When AlSn₅Co₆ in Cmmm (biaxial ε∥ = +3.6%, (010) plane) is calculated with r2SCAN, the near-Fermi-level density of states (DOS, window half-width ≈ 0.4 eV) is 0.255 states/eV per atom, the spin polarization ratio near the Fermi energy is 18.23 %, the maximum site-projected spin moment is 1.051 μB, the strain energy per atom is 16.65 meV atom⁻¹ and the mean in-plane normal stress in the tension-positive convention is 4.671 GPa.